Formula  Case  Theory  Remark  Equilibrium charge state for E_F = E_VBM of a-Si₃N₄ [e]  q at E_F = E_CBM of amorphous Si₃N₄ [e]
N-vacancy defect near the interface of an amorphous Al₂O₃ film on amorphous Si₃N₄  1.8 Å into the amorphous Si3N4 from interface 2, at a site bonded to 3 Si  r²SCAN  one site in one model; shallow levels aren't counted  3  -1